Simulation summary

1. HfAsP(100) slab (No. 129), 3.6 Å film: TASK E_vac − E_CBM 4.27 eV
2. RbTlI2(11-20) slab (No. 160), 14.7 Å film: TASK E_vac − E_CBM 0.58 eV
3. SrZn2F6 (C2/m), (010) surface, 8.0 Å film: r²SCAN+SOC E_vac − E_CBM 2.46 eV
4. Ga3AlN2As2(010) slab (No. 8), 7.1 Å film: HSE06 E_vac − E_CBM 3.88 eV
5. HfSiO4 (I41/amd), (110) surface, 9.3 Å film: LDA E_vac − E_CBM 3.82 eV
6. Ga3TeSeS, Al replacing Ga (Al_Ga) (next to 1 Ga and 3 Se) in a sheet, 1 in 18: HSE06 (remark: doubtful) E_vac − E_CBM 3.38 eV
7. CaLaPTe(11-20) slab (No. 160), 15.1 Å film: HSE06 E_vac − E_CBM 2.97 eV
8. MgTl2SiSe4(100) slab (No. 121), 7.9 Å film: TASK E_vac − E_CBM 4.22 eV